Computed values

Mn_{Ti} (next to 5 N) in TiNbCN (P-6m2) (16.7% Mn) was studied in PBEsol (remark: doubtful), where its net μ_spin per cell equals 3.004 μB.
Sc_{Ca} in CaPtSi3 (I4mm) (1 in 5) was studied in LDA (remark: doubtful: it includes the strain energy of another functional's geometry), where its substitution energy E_sub equals 0.6 eV.
MgAgSb (I-4m2) (under +1.2% of biaxial strain in the (001) plane) was studied in PBEsol, where its cell length a equals 4.631 Å and its unit-cell parameter c equals 6.366 Å.
Ag_{Mn} in MnZnS2 (P3m1) (1 in 9) was studied in PET-OMat-S (machine-learned potential) (remark: not the ground state), where its substitution energy E_sub equals 0.8 eV.
Sn substituting for Al (next to 6 Al, 2 Cu, 2 Mo and 2 Ta) in TaMoCuAl5 (P4/mmm) (1 in 20) was studied in PBEsol, where its cell length a equals 3.798 Å, its unit-cell parameter c equals 8.368 Å, its average bond length at the dopant site (12 nearest neighbors) equals 2.846 Å and its atomic volume change ΔΩ/Ω_0 equals 1.166 %.
Within PBE+D3, a 2D sheet of ordered In0.75Ga0.25Se (Pm) (1 layer) (remark: doubtful) is found to have a CBM depth below vacuum of 4.3 eV.
Hf3TiC2N2 (R3m) was studied in r2SCAN, where its electronic DOS in a window of about ±0.4 eV centered on the Fermi energy equals 0.249 states/eV per atom.
A sheet of InGaS2 (R3m) (1 layer) was studied in HSE06@PBE (remark: doubtful), where its ionization potential (IP) equals 7.1 eV.
Within LDA, Zr3Ti3NiAl2 (Amm2) is found to have an electronic DOS in a window of about ±0.4 eV centered on the Fermi energy of 1.084 states/eV per atom.
Within HSE06@PBE, the (0 1 0) surface of Cd2SnO4 (dicadmium stannate) (Pbam) (14.9 Å film) is found to have a CBM depth below vacuum of 5.2 eV.
Within rev-vdW-DF2, Bi_{Sn} in SnPb3Te4 (R3m) (1 in 4) (remark: doubtful: it includes the strain energy of another functional's geometry) is found to have a substitution energy E_sub of 0.7 eV.
Within r2SCAN+rVV10, the (1 1 0) surface of VNbO4 (I41md) (7.0 Å film) is found to have an ionization potential (IP) of 5.4 eV.
Within PBE, AlWCN (P3m1) is found to have an electronic DOS in a window of about ±0.4 eV centered on the Fermi energy of 0.307 states/eV per atom.
Within PBE, In substituting for Cd (next to 4 S) in Cd2ZnS2Se (Imm2) (10% In) is found to have a cell length a of 4.135 Å, a unit-cell parameter b of 4.161 Å, a unit-cell parameter c of 17.80 Å, an average bond length at the dopant site (4 nearest neighbors) of 2.569 Å and an atomic volume change ΔΩ/Ω_0 of 1.349 %.
Within LDA, the (11-20) surface of SnGeSSe (R3m) (6.0 Å film) is found to have an ionization potential (IP) of 4.7 eV.
The (0 1 0) surface of ordered W0.75Mo0.25Si2 (Immm) (11.8 Å film) was studied in PBEsol (remark: doubtful: it includes the strain energy of another functional's geometry), where its E_surf equals 2.7 J m-2.
Within PBE0@PBE, a 2D sheet of Bi5SbTe9 (Cm) (2 layers) is found to have an ionization potential (IP) of 5.3 eV.
Within SCAN, a 2D sheet of In5GaTe5Se (remark: doubtful: it includes the strain energy of another functional's geometry) is found to have a formation energy from the elements of -0.4 eV per atom.
ordered Sn0.4Si0.1Ge0.5 (R3m) was studied in PET-MAD-S 1.6 (machine-learned potential), where its Hill shear modulus equals 25.69 GPa, its E_VRH equals 66.25 GPa, its elastic stiffness coefficient c11 equals 86.61 GPa, its elastic stiffness coefficient c12 equals 34.92 GPa, its elastic stiffness coefficient c13 equals 31.86 GPa and its elastic stiffness coefficient c33 equals 101.7 GPa.
Mn_{Ti} in TiVSi4 (C2) (1 in 6) was studied in PBEsol, where its electronic DOS in a window of about ±0.4 eV centered on the Fermi energy equals 0.481 states/eV per atom, its near-E_F spin polarization equals -4.16 %, its net μ_spin per cell equals 1.527 μB and its maximum local spin moment equals 1.288 μB.
A 2D sheet of VPBr (P3m1) (1 layer) was studied in optB88-vdW, where its net magnetization equals 0.3 μ_B/atom.
Within HSE06, a 2D sheet of ZrPI (P3m1) (1 layer) (remark: doubtful) is found to have a CBM depth below vacuum of 4.7 eV.
Within PBE, a (001) slab of LaSb (lanthanum monoantimonide) (about 13 Å thick) is found to have an electronic DOS in a window of about ±0.2 eV centered on the Fermi energy of 0.101 states/eV per atom.
The (1 0 0) surface of SrAgCoAs2 (P4/nmm) (4.4 Å film) was studied in PET-OMat-S (machine-learned potential), where its E_surf equals 0.6 J m-2.